Computed values

r2SCAN predicts that ScInAlN3 (space group P3m1) (+1% biaxial strain in the (0001) plane) has an energy relative to the unstrained cell of 3.203 meV/atom and a mean in-plane stress, positive in tension of 4.982 GPa.
PBEsol gives CsSrH2F (space group P4/mmm) (+1% biaxial strain in the (001) plane) an energy relative to the unstrained cell of 0.454 meV/atom and a mean in-plane stress, positive in tension of 0.498 GPa.